Computed values

1. V_O–H complex with a single H in low-density a-InGaZnO4 (density 5.24 g/cm³): DFT-r2SCAN (remark: a learned potential made the glass; not checked against measurements; the RPA puts such levels lower in energy; some of its traps are shallow in r2SCAN, and may ionise in a larger cell) std. dev. of the charge-state transition level ε(+1/-1) over sites 0.23 eV, standard deviation of the (+1/-1) charge transition level over sites, after any downhill hop in each charge state 0.22 eV